Simulation summary

r2SCAN meta-GGA predicts that rhombohedral GaSnO₂ [No. 166] (remark: with most of the surface rearranged) has an elongation of the equilibrium crystal habit of 1, an equilibrium crystal shape (ECS) flatness of 1.15, a largest {hkl} Wulff area fraction of 65 %, an average surface energy γ_avg of the Wulff particle of 0.45 J/m^2, a formation energy E_f of 5 nm NPs of -1.472 eV per atom and a sphericity of the Wulff shape of 0.88.

r²SCAN+rVV10 predicts that VCl3·6H2O [P21/c] (remark: with most of the surface rearranged) has an elongation of the equilibrium crystal habit of 1.01, an equilibrium crystal shape (ECS) flatness of 1.22, a largest {hkl} Wulff area fraction of 36 %, an average surface energy γ_avg of the Wulff particle of 0.28 J/m^2, a formation energy E_f of 5 nm NPs of -1.204 eV per atom and a sphericity of the Wulff shape of 0.913.

r2SCAN meta-GGA gives quaternary Heusler VFeCoAl [F-43m] an elongation of the equilibrium crystal habit of 1, an equilibrium crystal shape (ECS) flatness of 1, an average surface energy γ_avg of the Wulff particle of 2.644 J/m^2, a formation energy E_f of 5 nm NPs of -0.096 eV per atom and a sphericity of the Wulff shape of 0.95.

r2SCAN meta-GGA gives triclinic Zr₆ZnN [No. 2] an elongation of the equilibrium crystal habit of 1.06, an equilibrium crystal shape (ECS) flatness of 1.05, a largest {hkl} Wulff area fraction of 13 %, an average surface energy γ_avg of the Wulff particle of 1.679 J/m^2, a formation energy E_f of 5 nm NPs of -0.257 eV per atom and a sphericity of the Wulff shape of 0.95.

r2SCAN meta-GGA gives SnTaO3 [C2] (remark: with most of the surface rearranged) an elongation of the equilibrium crystal habit of 1.11, an equilibrium crystal shape (ECS) flatness of 1.56, a largest {hkl} Wulff area fraction of 22 %, an average surface energy γ_avg of the Wulff particle of 0.634 J/m^2, a formation energy E_f of 5 nm NPs of -2.273 eV per atom and a sphericity of the Wulff shape of 0.90.

r²SCAN+rVV10 gives Sc2ZnS [Cmcm] an elongation of the equilibrium crystal habit of 1.01, an equilibrium crystal shape (ECS) flatness of 1.27, a largest {hkl} Wulff area fraction of 51 %, an average surface energy γ_avg of the Wulff particle of 1.074 J/m^2, a formation energy E_f of 5 nm NPs of -1.091 eV per atom and a sphericity of the Wulff shape of 0.85.

r²SCAN+rVV10 predicts that rhombohedral Au₅Sn [No. 155] (remark: with most of the surface rearranged) has an elongation of the equilibrium crystal habit of 1.09, an equilibrium crystal shape (ECS) flatness of 1, a largest {hkl} Wulff area fraction of 25 %, an average surface energy γ_avg of the Wulff particle of 0.997 J/m^2, a formation energy E_f of 5 nm NPs of 0.122 eV per atom and a sphericity of the Wulff shape of 0.96.

r2SCAN meta-GGA predicts that orthorhombic TiCu₃Zn [No. 63] has an elongation of the equilibrium crystal habit of 1.02, an equilibrium crystal shape (ECS) flatness of 1.02, a largest {hkl} Wulff area fraction of 29 %, an average surface energy γ_avg of the Wulff particle of 1.86 J/m^2, a formation energy E_f of 5 nm NPs of 0.056 eV per atom and a sphericity of the Wulff shape of 0.95.

r2SCAN meta-GGA predicts that Fe5Co6Ga [Immm] has an elongation of the equilibrium crystal habit of 1.02, an equilibrium crystal shape (ECS) flatness of 1.03, an average surface energy γ_avg of the Wulff particle of 2.63 J/m^2, a formation energy E_f of 5 nm NPs of 0.001 eV per atom and a sphericity of the Wulff shape of 0.96.

r2SCAN meta-GGA gives hexagonal Nb₂Mn₃Al [No. 194] an elongation of the equilibrium crystal habit of 1, an equilibrium crystal shape (ECS) flatness of 1, a largest {hkl} Wulff area fraction of 29 %, an average surface energy γ_avg of the Wulff particle of 2.28 J/m^2, a formation energy E_f of 5 nm NPs of 0.068 eV per atom and a sphericity of the Wulff shape of 0.98.

r2SCAN meta-GGA predicts that hexagonal Ti₂GeN [No. 194] has an elongation of the equilibrium crystal habit of 1.49, an equilibrium crystal shape (ECS) flatness of 1, a largest {hkl} Wulff area fraction of 50 %, an average surface energy γ_avg of the Wulff particle of 1.715 J/m^2, a formation energy E_f of 5 nm NPs of -1.121 eV per atom and a sphericity of the Wulff shape of 0.93.

r²SCAN+rVV10 gives CrB-type ScSi [No. 63] an elongation of the equilibrium crystal habit of 1.11, an equilibrium crystal shape (ECS) flatness of 1.03, a largest {hkl} Wulff area fraction of 59 %, an average surface energy γ_avg of the Wulff particle of 1.499 J/m^2, a formation energy E_f of 5 nm NPs of -0.666 eV per atom and a sphericity of the Wulff shape of 0.90.

r2SCAN meta-GGA gives TiRu7O16 [Immm] an elongation of the equilibrium crystal habit of 1.21, an equilibrium crystal shape (ECS) flatness of 1.062, an average surface energy γ_avg of the Wulff particle of 1.31 J/m^2, a formation energy E_f of 5 nm NPs of -1.320 eV per atom and a sphericity of the Wulff shape of 0.88.

r2SCAN meta-GGA gives tetragonal TiSn₂O₆ [No. 136] an elongation of the equilibrium crystal habit of 1.4, an equilibrium crystal shape (ECS) flatness of 1, a largest {hkl} Wulff area fraction of 48 %, an average surface energy γ_avg of the Wulff particle of 1.24 J/m^2, a formation energy E_f of 5 nm NPs of -2.203 eV per atom and a sphericity of the Wulff shape of 0.901.

r2SCAN meta-GGA gives CuZnF5 [P21/c] an elongation of the equilibrium crystal habit of 1.13.

r2SCAN meta-GGA gives Cu3GeS4 [I-42m] an elongation of the equilibrium crystal habit of 1.05, an equilibrium crystal shape (ECS) flatness of 1, a largest {hkl} Wulff area fraction of 28 %, an average surface energy γ_avg of the Wulff particle of 0.59 J/m^2, a formation energy E_f of 5 nm NPs of -0.346 eV per atom and a sphericity of the Wulff shape of 0.96.

r2SCAN meta-GGA gives tetragonal PrPd₂PtB [No. 99] an elongation of the equilibrium crystal habit of 1, an equilibrium crystal shape (ECS) flatness of 1.046, an average surface energy γ_avg of the Wulff particle of 1.27 J/m^2, a formation energy E_f of 5 nm NPs of -0.604 eV per atom and a sphericity of the Wulff shape of 0.93.

r2SCAN meta-GGA gives rhombohedral Ra₄CoO₆ [No. 167] an elongation of the equilibrium crystal habit of 1.175, an equilibrium crystal shape (ECS) flatness of 1, an average surface energy γ_avg of the Wulff particle of 0.58 J/m^2, a formation energy E_f of 5 nm NPs of -2.088 eV per atom and a sphericity of the Wulff shape of 0.95.

r2SCAN meta-GGA predicts that orthorhombic Sc₅Ge₄ [No. 62] has an elongation of the equilibrium crystal habit of 1.02, an equilibrium crystal shape (ECS) flatness of 1, a largest {hkl} Wulff area fraction of 24 %, an average surface energy γ_avg of the Wulff particle of 1.33 J/m^2, a formation energy E_f of 5 nm NPs of -0.722 eV per atom and a sphericity of the Wulff shape of 0.96.

r2SCAN meta-GGA predicts that C40 TaSi2 [P6422] has an elongation of the equilibrium crystal habit of 1.08, an equilibrium crystal shape (ECS) flatness of 1, an average surface energy γ_avg of the Wulff particle of 2.06 J/m^2, a formation energy E_f of 5 nm NPs of -0.219 eV per atom and a sphericity of the Wulff shape of 0.95.

r2SCAN meta-GGA predicts that orthorhombic Y₂InN [No. 63] has an elongation of the equilibrium crystal habit of 1.01, an equilibrium crystal shape (ECS) flatness of 1.04, a largest {hkl} Wulff area fraction of 39 %, an average surface energy γ_avg of the Wulff particle of 1.115 J/m^2, a formation energy E_f of 5 nm NPs of -1.035 eV per atom and a sphericity of the Wulff shape of 0.92.

r²SCAN+rVV10 predicts that chalcopyrite LiInSe2 [I-42d] has an elongation of the equilibrium crystal habit of 1.14, an equilibrium crystal shape (ECS) flatness of 1, a largest {hkl} Wulff area fraction of 43 %, an average surface energy γ_avg of the Wulff particle of 0.58 J/m^2, a formation energy E_f of 5 nm NPs of -0.906 eV per atom and a sphericity of the Wulff shape of 0.928.

r²SCAN+rVV10 predicts that rhombohedral Al₂(CN₂)₃ [No. 167] has an elongation of the equilibrium crystal habit of 2.11, an equilibrium crystal shape (ECS) flatness of 1, a largest {hkl} Wulff area fraction of 80 %, an average surface energy γ_avg of the Wulff particle of 0.74 J/m^2, a formation energy E_f of 5 nm NPs of -0.495 eV per atom and a sphericity of the Wulff shape of 0.798.

r²SCAN+U gives monoclinic Mn₅O₈ [No. 12] an elongation of the equilibrium crystal habit of 1.01, an equilibrium crystal shape (ECS) flatness of 1.327, a largest {hkl} Wulff area fraction of 30 %, an average surface energy γ_avg of the Wulff particle of 1.04 J/m^2, a formation energy E_f of 5 nm NPs of -1.888 eV per atom and a sphericity of the Wulff shape of 0.92.

r2SCAN meta-GGA gives tetragonal Zr₄Si₃Sb₅ [No. 115] an elongation of the equilibrium crystal habit of 1, an equilibrium crystal shape (ECS) flatness of 1.33, a largest {hkl} Wulff area fraction of 32.1 %, an average surface energy γ_avg of the Wulff particle of 1.06 J/m^2, a formation energy E_f of 5 nm NPs of -0.441 eV per atom and a sphericity of the Wulff shape of 0.93.

r2SCAN meta-GGA predicts that tetragonal TiFeNi₆ [No. 123] has an elongation of the equilibrium crystal habit of 1, an equilibrium crystal shape (ECS) flatness of 1, an average surface energy γ_avg of the Wulff particle of 2.46 J/m^2, a formation energy E_f of 5 nm NPs of -0.043 eV per atom and a sphericity of the Wulff shape of 0.94.

r²SCAN+rVV10 gives triclinic MgGe₂O₅ [No. 2] an elongation of the equilibrium crystal habit of 1.17, an equilibrium crystal shape (ECS) flatness of 1.27, a largest {hkl} Wulff area fraction of 22 %, an average surface energy γ_avg of the Wulff particle of 1.44 J/m^2, a formation energy E_f of 5 nm NPs of -2.066 eV per atom and a sphericity of the Wulff shape of 0.907.

r²SCAN+rVV10 gives tetragonal Y₄ZrN₅ [No. 87] an elongation of the equilibrium crystal habit of 1, an equilibrium crystal shape (ECS) flatness of 1.03, an average surface energy γ_avg of the Wulff particle of 1.43 J/m^2, a formation energy E_f of 5 nm NPs of -1.861 eV per atom and a sphericity of the Wulff shape of 0.81.

r²SCAN+rVV10 predicts that tetragonal Hf₅BN₄ [No. 87] has an elongation of the equilibrium crystal habit of 1.03, an equilibrium crystal shape (ECS) flatness of 1, an average surface energy γ_avg of the Wulff particle of 2.093 J/m^2, a formation energy E_f of 5 nm NPs of -1.567 eV per atom and a sphericity of the Wulff shape of 0.84.

r2SCAN meta-GGA predicts that monoclinic FeCo₃B₄ [No. 6] has an elongation of the equilibrium crystal habit of 1.09, an equilibrium crystal shape (ECS) flatness of 1.11, a largest {hkl} Wulff area fraction of 34 %, an average surface energy γ_avg of the Wulff particle of 2.51 J/m^2, a formation energy E_f of 5 nm NPs of -0.099 eV per atom and a sphericity of the Wulff shape of 0.92.

r²SCAN+rVV10 predicts that orthorhombic Tb₂In₃Sn₃ [No. 47] has an elongation of the equilibrium crystal habit of 1.01, an equilibrium crystal shape (ECS) flatness of 1.011, an average surface energy γ_avg of the Wulff particle of 0.74 J/m^2, a formation energy E_f of 5 nm NPs of -0.386 eV per atom and a sphericity of the Wulff shape of 0.91.

r2SCAN meta-GGA predicts that tetragonal RaAg₂S₂ [No. 141] (remark: with most of the surface rearranged) has an elongation of the equilibrium crystal habit of 1.2, an equilibrium crystal shape (ECS) flatness of 1, a largest {hkl} Wulff area fraction of 44 %, an average surface energy γ_avg of the Wulff particle of 0.39 J/m^2, a formation energy E_f of 5 nm NPs of -0.923 eV per atom and a sphericity of the Wulff shape of 0.92.